DFT results

formula & symmetry & case & theory & result \\
\hline
FeCoB$_2$ & Amm2 & under biaxial strain of +3% in the (100) plane, other dimensions fixed & optB86b-vdW & magnetic moment 0.22 Bohr magnetons per atom \\
Mg4SSe3 & Pmm2 & - & DFT (PBEsol) & average volume per atom 25.2 Å^3/atom \\